First-principles data

Task: estimate the r2SCAN result for triclinic Ga₇C (space group P1̄, no. 2).
Answer: formation energy 0.04 eV atom⁻¹

Q: What does r2SCAN+rVV10 give for trigonal Cu₅YS₄ (space group P3̄1m, no. 162)?
A: The formation energy is -0.75 eV atom⁻¹.

Task: estimate the r2SCAN result for CaY2Ag2O5 (space group Pmmn).
Answer: formation energy -2.50 eV atom⁻¹

Q: What does r2SCAN give for Hf3In2Ga (space group Pbcm)?
A: The formation energy is -0.34 eV atom⁻¹.